Q: What does HSE06 give for Ti incorporated on the Cd sublattice in zincblende cadmium(II) sulfide (remark: this method missed its lab check)?
A: The highest stable charge q is 2 e and the lowest charge state that is stable is 0.00 e.

Task: estimate the r2SCAN+rVV10 with HSE06 band edges result for an interstitial B atom in aluminium antimonide (remark: a lower state may be missing; the guest may have taken a host atom's site).
Answer: highest stable charge q 1 e

Q: What does DD-RSH-CAM give for Sc incorporated on the Hf sublattice in m-hafnium dioxide (remark: this method missed its lab check)?
A: The highest stable charge q is 3 e and the lowest charge state that is stable is -1 e.

Q: What does r2SCAN with HSE06 band edges give for an interstitial Ru atom in diamond (carbon) (remark: a lower state may be missing)?
A: The highest stable charge q is 2 e and the lowest charge state that is stable is -1 e.

Task: estimate the r2SCAN with HSE06 band edges result for Cl on C's site in 3C-SiC (space group F-43m) (remark: a further charge may be stable).
Answer: highest stable charge q 3 e and lowest charge state that is stable 0.00 e

Task: estimate the HSE06 result for an interstitial H atom in cristobalite-like germanium(IV) selenide (space group #122) (remark: not checked against measurements).
Answer: highest stable charge q 1 e and lowest charge state that is stable -1 e

Q: What does r2SCAN with HSE06 band edges give for S incorporated on the O sublattice in α-quartz silicon(IV) oxide?
A: The highest stable charge q is 1 e.

Task: estimate the HSE06 result for an interstitial Ta atom in dysprosium(III) oxide (space group #206) (remark: a lower state may be missing; this method missed its lab check).
Answer: highest stable charge q 5 e and lowest charge state that is stable -1 e

Q: What does r2SCAN with HSE06 band edges give for an interstitial N atom in gallium monophosphide (remark: a lower state may be missing)?
A: The highest stable charge q is 1 e and the lowest charge state that is stable is -1 e.

Q: What does r2SCAN+rVV10 with HSE06 band edges give for Y on Ge's site in alpha-GeSe (space group Pnma) (remark: a further charge may be stable; this method missed its lab check)?
A: The highest stable charge q is 1 e and the lowest charge state that is stable is 0.00 e.

Q: What does DD-RSH-CAM give for Fe incorporated on the Mo sublattice in 3R-molybdenum(IV) sulfide (remark: this method missed its lab check)?
A: The highest stable charge q is 0.00 e.

Task: estimate the HSE06 result for F incorporated on the P sublattice in indium monophosphide (remark: a lower state may be missing).
Answer: highest stable charge q 2 e